Within r2SCAN+rVV10, tetragonal Ga2AsP(112) [zincblende (110)]/tetragonal CuInS2(110), coincidence cell 2 (remark: not checked against measurements) is found to have a valence band offset (Ga2AsP relative to CuInS2) of -0.08 eV and a conduction band offset (Ga2AsP relative to CuInS2) of 0.96 eV.
CuGa on amorphous HfSiO4 was studied in r²SCAN (remark: a learned potential made the glass), where its vacuum work function of the separated metal slab equals 4.347 eV and its unrelaxed W_ad equals 0.368 J/m^2.
orthorhombic NiSi(001)/tetragonal MoSi2(001) was studied in r2SCAN+rVV10, where its interface separation energy equals 3.05 J/m^2, its minimum interfacial distance equals 2.28 Å and its contact potential equals -0.03 eV.
Within r2SCAN+rVV10, Rh(001)/corundum-type Al2O3(01−12) is found to have a metal–substrate distance of 1.99 Å.